1. (100)-oriented monoclinic Nb2W2Mo3 surface (space group C2/m), 9.9 Å thick film: HSE03+SOC (remark: doubtful: it includes the strain energy of another functional's geometry) surface energy 3.39 J/m2
2. MgHfCuZn (space group F-43m): MACE-MPA-0 (machine-learned potential) lowest optical phonon at the zone centre (negative if imaginary) 107.9 cm⁻¹
3. tetragonal Mg3CdTe4 (space group P-4m2): r2SCAN meta-GGA lattice constant a 4.594 Å, lattice constant c 12.94 Å
4. (010)-oriented orthorhombic V3Mo2Ru surface (space group Cmmm), 12.8 Å thick film: r²SCAN+D3(BJ)-ATM density of states within about 0.2 eV of the Fermi level 0.727 states/eV per atom
5. Zr8N2O (space group C2/m), (010) surface, 3.8 Å film: HSE06 hybrid DFT calculated band gap 0.00 eV
6. (11-20)-oriented rhombohedral Ag3Cu4 surface (space group R-3m), 5.5 Å thick film: DFT (PBEsol) (remark: doubtful: the k-mesh, or the interpolation on it, may be too coarse) work function 4.39 eV
7. (110)-oriented monoclinic CaAuInGa surface (space group C2/m), 8.2 Å thick film: HSE06 hybrid DFT work function 3.06 eV
8. Mn2Pd3 (space group I4/mmm), (101) surface, 9.0 Å film: r2SCAN meta-GGA (remark: not the ground state) calculated band gap 0.00 eV
9. monoclinic AgFeZr2F11 (space group C2/m), point defect Lu_Zr, 1/4 substitution: r²SCAN+rVV10 substitution energy -0.66 eV
10. MnPt2Se6, sheet: HISS ionization energy 6.01 eV
11. tetragonal Hf2TaNi (space group P4/mmm): r2SCAN meta-GGA energy of formation -0.16 eV/atom
12. cubic Ti2NbIn (space group Fm-3m): r²SCAN+rVV10 energy of formation -0.17 eV/atom
13. TaNbWMo, (110) film, about 9 Å thick: HSE06 hybrid DFT calculated band gap 0.00 eV
14. monoclinic Ba2HgAsBi (space group Cc), point defect V_As^×, relative to the pure elements, supercell of 30 atoms: DFT-LDA (remark: doubtful: it includes the strain energy of another functional's geometry) defect formation energy 2.40 eV
15. monoclinic Hf4NbS10 (space group C2/m): HSE06+D3(BJ) density of states within about 0.4 eV of the Fermi level 0.181 states/eV per atom
16. RuCoCu (space group P-3m1), (10-10) surface, 4.5 Å film: HSE06 hybrid DFT (remark: doubtful: the run may have ended in a false, metastable or unconverged electronic or spin state) work function 4.39 eV
17. tetragonal La2Ni3IrGe4 (space group P-4m2), point defect Mn_Ni (5-fold site), 1/12 substitution: r2SCAN meta-GGA density of states within about 0.4 eV of the Fermi level 0.513 states/eV per atom, spin polarisation near the Fermi level -0.44 %, largest spin moment on one atom 3.554 μB
18. rhombohedral Y2MnSnO6 (space group R3), point defect V_O^× (site 2 of 2), supercell size: 40 atoms: r2SCAN meta-GGA net spin moment of the cell 20 μB, largest spin moment on one atom 4.311 μB
19. hexagonal Co3Si (space group P63/mmc), point defect Al_Si, 1/6 substitution: r²SCAN+rVV10 density of states within about 0.4 eV of the Fermi level 0.910 states/eV per atom, spin polarisation near the Fermi level -61.34 %, net spin moment of the cell 23.46 μB, largest spin moment on one atom 1.429 μB
20. Y2Au2Bi (space group P4/mbm): PET-OMat-S (machine-learned potential) lowest optical phonon at the zone centre (negative if imaginary) 39.31 cm⁻¹
21. HfZr3NbN5 (space group I4mm): DFT (PBEsol) calculated band gap 0.00 eV
22. (11-20)-oriented trigonal FeCo4Ni surface (space group P3m1), 6.1 Å thick film: r2SCAN meta-GGA (remark: doubtful: the cells may differ in a second way, such as a distortion that only some of them made, so their differences needn't come from the stated change) surface energy 2.37 J/m2
23. Ta2CrS5Se (space group Cm), sheet, 2 layers: r²SCAN+D3(BJ) (remark: doubtful) work function 5.79 eV
24. tetragonal SiS2 (space group I-42d), point defect Ge_Si, 1/16 substitution: HSE06 hybrid DFT lattice constant a 5.602 Å, lattice constant c 8.692 Å, mean distance from the doped site to its 4 nearest neighbours 2.225 Å, change in volume per atom 0.568 %
25. monoclinic Cd2SnSe3S (space group Cm): optPBE-vdW calculated band gap 1.20 eV
26. BaSrGe2 (space group Pmc21): r²SCAN+rVV10 density of states within about 0.4 eV of the Fermi level 0.369 states/eV per atom
27. trigonal Mg2Ga2S5 (space group P-3m1), point defect V_Ga^×, supercell size: 36 atoms: r²SCAN+D3(BJ) net spin moment of the cell 3 μB
28. MgCdSSe (space group Pmn21), (100) surface, 10.4 Å film: DFT (PBEsol) electron affinity 3.93 eV
29. tetragonal TaWMoSi6 (space group I4mm): DFT (PBEsol) (remark: without LO-TO splitting) top optical phonon 428 cm-1
30. orthorhombic TaNbCo (space group Fmmm): HSE12 density of states within about 0.2 eV of the Fermi level 0.523 states/eV per atom
31. In2AlAsSb2 (space group Pm), neutral In vacancy (site 1 of 4), 24-atom cell: HSE06 hybrid DFT calculated widest gap near the Fermi level 0.290 eV, calculated gap between filled and empty levels 0.000 eV
32. tetragonal Pt8Cu (space group I4/mmm): r2SCAN meta-GGA energy of formation -0.06 eV/atom